Formula  Space group  Case  Method  Computed E_gap [eV]  experimental value
Rb2S  Fm-3m  on the lattice of K2S  WC  2.3  -
wurtzite magnesium selenide  #186  +1.5% biaxial strain in the (11-20) plane, other dimensions held  hybrid DFT (HSE06)  3.5  unstrained MgSe (zincblende, F-43m): band gap = 4.0 eV